Computed values

1. Fr2Li2ZnHgSe4 (No. 21): PET-MAD-S 1.6 (machine-learned potential) bulk modulus 25 GPa
2. Pd2CuSn4 (No. 166): PET-OMAD-S (machine-learned potential) lowest optical phonon at the zone centre (negative if imaginary) 58.37 cm⁻¹
3. Ti5In2Bi (I4/mmm): HSE theoretical band gap 0.00 eV
4. NiAgCu2Al6 (No. 156), point defect Fe(Ni), 1/4 substitution: MACE-MPA-0 (machine-learned potential) substitution energy 0.46 eV